strontium phosphide Sr3P4 (Fdd2, #43), (0 1 0) surface, 4.3 Å film by PBEsol -> conduction band minimum below the vacuum level 1.91 eV
Th2N2Se (I4/mmm), neutral Th vacancy, 25-atom cell by r2SCAN+D3(BJ)-ATM (remark: doubtful: the moment doesn't fit the electron count, so bands are partly filled on this k-mesh) -> calculated maximum gap around the Fermi energy 1.508 eV, calculated energy of the lowest unoccupied state relative to the highest occupied state 0.000 eV
α-quartz GeO2 (P3121), (0001) surface, 7.5 Å film by PBEsol+D3 -> conduction band minimum below the vacuum level 5.56 eV
MoTeSe, two-dimensional structure by GLLB-SC -> calculated band-gap energy 1.64 eV
indium gallium phosphide InGaP2 (Pmn2_1, #31), (1 0 0) surface, 6.0 Å film by PBEsol -> conduction band minimum below the vacuum level 4.45 eV
Si3Ge3N8 (R-3m, #166) by PBE -> bulk elastic modulus 254 GPa
CdHgTe2, (11-20) film, about 7 Å thick ({110} on the underlying cubic axes) by AM05 -> conduction band minimum below the vacuum level 3.79 eV
intermetallic RuCo2AgAl4 (R-3m, #166), Au_Co, 1 in 8 by PW91 -> N(E) within ~0.4 eV of E_F 0.483 states/eV per atom, spin polarization around the Fermi energy -13.63 %, net spin magnetization integrated over the cell 2.902 μB, highest spin magnetic moment among all atomic sites 0.459 μB
Cd2V2O7 (C2/m), (110) surface, 5.4 Å film by rSCAN (remark: doubtful: it includes the strain energy of another functional's geometry) -> specific surface energy 0.56 J/m²
r-boron nitride (R3m, #160), two-dimensional structure, 3 layers by HSE06@PBE (remark: doubtful) -> conduction band minimum below the vacuum level 0.84 eV; vs observed: BN (cubic, F-43m): electron affinity = -0.3 eV
(1 0 0) Cd3SeTe2 surface (I-4m2, #119), 9.0 Å film by PBEsol -> conduction band minimum below the vacuum level 4.06 eV
(1 1 1) antifluorite dimagnesium stannide surface, 15.7 Å film by r2SCAN+rVV10 (remark: doubtful: it includes the strain energy of another functional's geometry) -> specific surface energy 0.60 J/m²
Cu4ZrPd3 (Im-3m) by PBE (remark: doubtful: it includes the strain energy of another functional's geometry) -> energy relative to the composition-weighted average of CuZr and CuPd in their Pm-3m forms -45.30 meV per atom
C54 titanium digermanide, Ta_Ti, 25% Ta by optB88-vdW -> N(E) within ~0.4 eV of E_F 0.342 states/eV per atom
(11-20) Mg2SSe surface (R3m, #160), 4.1 Å film by PBEsol+D3(BJ) -> conduction band minimum below the vacuum level 3.10 eV
Li2NbBiO6 (R3) by PBE -> calculated maximum gap around the Fermi energy 2.196 eV, calculated energy of the lowest unoccupied state relative to the highest occupied state 1.478 eV
Mo2SSe3 (P-6m2, #187), Bi_Mo (site 1 of 3), 1 in 12 by r2SCAN+rVV10 (remark: doubtful: it includes the strain energy of another functional's geometry) -> substitutional energy 4.98 eV
chalcopyrite CdSnP2 (I-42d), (110) surface, 4.2 Å film by r²SCAN -> specific surface energy 0.59 J/m²
RuO2 (P42/mnm), (100) surface, 8.9 Å film by PBE -> workfunction 5.62 eV; vs observed: RuO2 (P42/mnm): work function = 5 eV (approximate, electrode)
intermetallic IrCuAl4 (I422, #97), Ga_Al, 1 in 16 by PET-OMat-S (machine-learned potential) -> substitutional energy 0.30 eV
Zn5SeTe4 (R3m) by WC -> average electron effective mass 0.09 m₀
ZnSiN2 (R3m) by PBEsol -> lowest zone-center optical phonon frequency (negative if imaginary) 163.5 1/cm
disilicon dinitride oxide (Si2N2O) (Cmc2_1, #36), Sb_Si, 1 in 12 by LAK (remark: doubtful: it includes the strain energy of another functional's geometry) -> substitutional energy 6.40 eV
hafnium zirconium sulfide HfZrS4 (C2/m, #12) by r2SCAN+D3(BJ) (remark: doubtful) -> average electron effective mass 0.68 m₀
bismuth(III) telluride (Bi2Te3), Va_Bi⁰ in a sheet, 35-atom cell by PBEsol -> net spin magnetization integrated over the cell 1 μB, highest spin magnetic moment among all atomic sites 0.114 μB
Zn4TeSe3 (P-43m), S substituting for Te, 1 in 4 by GLLB-SC -> calculated maximum gap around the Fermi energy 2.062 eV, calculated energy of the lowest unoccupied state relative to the highest occupied state 2.062 eV
(11-20) intermetallic HfTa surface (R-3m, #166), 6.1 Å film by PBEsol -> ⟨d_NN⟩ 2.808 Å, vertical distance between the film's topmost and bottommost nuclei 4.640 Å, min. internuclear distance 2.703 Å
PtTiSe2Te2 (P3m1, #156), two-dimensional structure, 1 layer by PBE (remark: doubtful) -> workfunction 5.05 eV
Mo2Co2Ni (I4/mmm), (110) surface, 5.5 Å film by LDA -> workfunction 4.56 eV
AlScSi2O7 (C2, #5) by SevenNet-0 (machine-learned potential) -> cell volume per atom 10.7 A^3/atom
potassium copper sulfide KCu4S3 (P4/mmm, #123), P_S (8-fold site), 1 in 12 by SevenNet-l3i5 (machine-learned potential) -> substitutional energy -0.08 eV
GaGe2SbTe5 (P3m1, #156) by rVV10 -> N(E) within ~0.4 eV of E_F 0.388 states/eV per atom